Simulation summary

Crystal & Symmetry & System & Method & Remark & WF [eV] \\
\hline
V$_{2}$CuGa (010) surface & P2$_{1}$/m, No. 11 & 9.4 Å film & hybrid DFT (HSE06) & - & 3.79 \\
ZrNb4Mn5 & P4/mmm & (110) surface, 8.6 Å film & DFT (r2SCAN) & doubtful & 4.42 \\
ScZrS (100) surface & P4/nmm, No. 129 & 5.4 Å film & hybrid DFT (HSE06) & - & 3.27 \\
germanium monophosphide (GeP) & P$\bar{3}$m1, No. 164 & isolated sheet, 4 layers & rev-vdW-DF2 & - & 4.82 \\
PtZn$_{3}$ (100) surface & I4/mmm, No. 139 & 7.6 Å film & DFT (r2SCAN) & - & 4.31 \\
Pt$_{3}$Sn (0001) surface & P6$_{3}$/mmc, No. 194 & 9.2 Å film & DFT (r2SCAN) & - & 5.18 \\
Zr$_{2}$RuZn (110) surface & P4/mmm, No. 123 & 9.2 Å film & r²SCAN+D3(BJ)-ATM & - & 4.09 \\
Ru$_{3}$Pt$_{5}$ (110) surface & P4/mmm, No. 123 & 3.8 Å film & hybrid DFT (HSE06) & - & 5.49 \\